Calculated properties

Q: What does r2SCAN+U give for Cs2SrFe12O20 [Fm-3]?
A: The density is 4.08 g/cm3 and the energy relative to competing phases is 105 meV atom⁻¹.

Q: What does r2SCAN meta-GGA give for CaC2 [P4_2/mnm]?
A: The enthalpy of formation is -0.09 eV atom⁻¹.
Measurements on CaC2 (I4/mmm) find a formation enthalpy of -62.76 kJ/mol (298 K).

Task: estimate the r2SCAN+U result for CuNi2PtO5 [C2/m].
Answer: cell volume per atom 10.5 Å³/atom

Task: estimate the r2SCAN meta-GGA result for CuSi3 [R-3m].
Answer: magnetic moment per atom 0.00 Bohr magnetons per atom

Task: estimate the r2SCAN meta-GGA result for Sr2Ca2MnFeNb2O11F [Cc].
Answer: magnetic moment per atom 0.00 Bohr magnetons per atom

Task: estimate the r2SCAN+rVV10 result for ScNbSe4 [P2].
Answer: magnetic moment per atom 0.00 Bohr magnetons per atom

Task: estimate the r2SCAN+rVV10 result for LaNbV2Se5 [P21].
Answer: computed smallest direct gap 0.88 eV

Q: What does r2SCAN meta-GGA give for LiAgFe2S4 [Pc]?
A: The maximum local moment m_max is 3.42 μ_B, the magnetisation μ0M is 0.00 T and the energetic preference for ferromagnetism over the lowest-lying alternative ordering is -496 meV per magnetic atom.